tungsten disulfide (WS<sub>2</sub>) (#194) by DFT-LDA → bulk modulus 62 GPa [experimental value: bulk modulus 61 GPa]
GaIn<sub>3</sub>Se<sub>2</sub>Te<sub>2</sub> (#156) by PBE+D3(BJ) → bulk modulus 26 GPa
face-centered cubic molybdenum by EAM (force field) (remark: doubtful: the cell is unstable against strain in DFT) → bulk modulus 134 GPa [experimental value: Mo (bcc): bulk modulus 262.57 GPa (from measured elastic constants)]
CCrNbSi (#25) by MACE-MPA-0 (machine-learned potential) → bulk modulus 215 GPa